{"compound": "GeSi3", "space_group": "I-42d", "system": "(110) surface, 15.5 Å film, hydrogen-capped", "method": "LAK", "electron affinity χ [eV]": 3.3}
{"compound": "MgO4SnZn2", "space_group": "Cm", "system": "neutral Zn vacancy defect (Vac_Zn) (site 1 of 2), 32-site supercell, all Δμ = 0 relative to the elemental phases", "method": "HSE", "remark": "doubtful: it includes the strain energy of another functional's geometry", "E_form [eV]": 1.5}
{"compound": "Cl6LiNa2Tl", "space_group": "R3", "system": "neutral antisite Li on the Tl sublattice (Li_Tl), calculated in a cell of 40 atoms", "method": "DD-r2SCANH", "theoretical ε(lowest unoccupied) − ε(highest occupied) [eV]": 4.769}
{"compound": "Mg2PtAl", "space_group": "P63/mmc", "system": "(0001) surface, 12.9 Å film", "method": "GGA-PBEsol", "remark": "doubtful", "electron work function [eV]": 3.1}